HSE06+D3 run on Hf2TiSe6 in R-3 finished: calculated VBM–CBM gap = 0.70 eV
DFT (PBEsol) run on Li3BiSe4 in I-42m finished: calculated VBM–CBM gap = 0.61 eV
GW (G₀W₀@HSE06) run on ZnHfO3 in Amm2 finished: calculated VBM–CBM gap = 4.70 eV
SCAN0 run on SiSn in F-43m, -0.75% biaxial strain in the (111) plane finished: calculated VBM–CBM gap = 1.79 eV
SOGGA run on Se in C2/c finished: calculated VBM–CBM gap = 0.39 eV; vs expt.: Se (hexagonal tellurium structure): band gap = 1.8 eV (298 K)
r2SCAN meta-GGA run on SiSb4Te7 in P-3m1 finished: calculated VBM–CBM gap = 0.26 eV
DFT-LDA run on AlAuB4 in P6/mmm finished: calculated VBM–CBM gap = 0.00 eV
sX-LDA run on SbOCl in P4/nmm finished: calculated VBM–CBM gap = 2.34 eV